First-principles data

[r2SCAN ΔSCF] low-density amorphous InGaZnO₄ (5.53 g/cm³), O atom (of a hydroxyl; neighbours Zn at 1.97 Å (which has 4 O), In at 2.19 Å (5 O), In at 2.43 Å (4 O); H at 0.981 Å; 0.98 Å from the defect) at interstitial H (charge -1; as a hydroxyl; nearest metals Zn at 2.4 Å, In at 2.5 Å, In at 2.5 Å, In at 2.6 Å and Ga at 2.9 Å) (remark: a learned potential made the glass; it may ionize in a larger cell; metals trap two of the electrons, and in HSE06 such forms are almost never as stable as charge +1; without the cell's charged background, about 0.2 eV higher per unit of positive charge): O 1s chemical shift in binding energy, referenced to the average of all O sites in the defect-free film = 1.38 eV
[HSE06 ΔSCF on r2SCAN+rVV10 geometries] dried amorphous SiO₂ surface with strained, exposed Si and a free OH density of 1.4 nm⁻², O atom (bonded to H and C; donating an H bond to O) of intact adsorbed acetic acid, at a coverage of 0.69/nm² (remark: not checked against measurements; one small patch, and a learned potential made the glass; the surface is metastable, as it has a lower form; at best metastable, as a reacted form is lower): XPS chemical shift of O 1s vs. O bonded to H and C in the free AcOH molecule = 0.24 eV